When the (131) face of scandium digermanide (ScGe₂) (Cmcm) is calculated with r2SCAN meta-GGA, the surface energy per unit area is 1.1 J/m^2.
We ran r2SCAN with the gap of HSE06, with independent particles on BaSrLuBiO₆ (F-43m) and found that its largest principal refractive index in the long-wavelength limit is 2.02 and its single-oscillator energy E0 is 8.1 eV.
We ran r2SCAN meta-GGA on LiBaYTe₃(011) (Cmcm) and found that its E_vac − E_VBM is 5.1 eV.
We ran r2SCAN meta-GGA on La₃ZnO (Imma) and found that its modulus of rigidity (G) is 24 GPa and its Young's modulus (Y) is 65 GPa.
When SrAl2O4 (P21/c) is calculated with r2SCAN meta-GGA, the theoretical density is 3.60 g/cm³, the formation energy ΔEcp relative to the most competing phases is -9 meV per atom and the cohesive energy is 6.23 eV atom⁻¹.
We ran r2SCAN meta-GGA on MnCo5Ga2 (P4/mmm) and found that its bulk modulus B is 188 GPa.
When Ta4NiGa (I422) is calculated with r2SCAN meta-GGA, the theoretical density is 14.62 g/cm³, the formation energy ΔEcp relative to the most competing phases is 35 meV per atom, the cohesive energy is 6.80 eV atom⁻¹ and the density of states at the Fermi level is 0.91 per eV per atom.
When tetragonal cupric chromite (I4₁/amd) (temperature: 300, grain: 20) is calculated with Boltzmann equation in PET-OMat, on a structure that the potential relaxed and DFT didn't, the average fractional linewidth Γ/ω at T = 300 K from the phonon BTE with an ML potential is 1.20 %, the fractional contribution of the wave-like channel to κph at T = 300 K from the BTE using a machine-learning potential (MLP) is 4.47 %, the fraction of the scattering of heat-carrying phonons arising from four-phonon (4ph) processes at 300 K in a Boltzmann transport calculation with a machine learning interatomic potential (MLIP) is 11.6 % and the thermal-conductivity-weighted median phonon mean free path at 300 K from the BTE with a machine-learning interatomic potential is 38.3 nm.
We ran r2SCAN meta-GGA on KHf₃Te₆ (P-3m1) and found that its current spin polarisation (positive for majority spin) is 0.00 %, its minimum plasma frequency over all directions is 0.26 eV, its ħω_p (largest principal component) is 2.90 eV, its ρ0λ is 42.6 10⁻¹⁶ Ω m², its resistivity–mean free path product along the most favorable axis is 28.5 10⁻¹⁶ Ω m² and its rms group velocity of electrons at the Fermi energy is 4.68 10⁵ m/s.
We ran r2SCAN meta-GGA on the (11-23) surface of Zn3ScAlO6 (R3m) and found that its surface energy per unit area is 1.5 J/m^2.
We ran r2SCAN meta-GGA on YNi₅B₂(103) (Immm) (NSP calculation) and found that its surface energy per unit area is 2.0 J/m^2.
When NdFe4Co (P-6m2) is calculated with r2SCAN meta-GGA, the formation energy per atom is 0.0 eV atom⁻¹.
When hexagonal Y2O2S (P-3m1) is calculated with derived from AMSET without the carriers' screening of phonons (r2SCAN's bands fitted to HSE06's, with spin-orbit coupling), and from the phonons' Boltzmann equation (r2SCAN+rVV10), the figure of merit zT at 600 K and optimal electron doping, with κl scaled from its 300 K value is 0.0323.
When AgSc₅S₈ (F-43m) is calculated with r2SCAN meta-GGA, the formation energy per atom is -1.9 eV atom⁻¹.
We ran r2SCAN meta-GGA on the (021) surface of Ho2Rh3Sn5 (Cmc21) and found that its surface energy per unit area is 1.1 J/m^2.
We ran r2SCAN+rVV10 on Sr₅Bi₃N (I4/mcm) and found that its bulk modulus B is 31 GPa.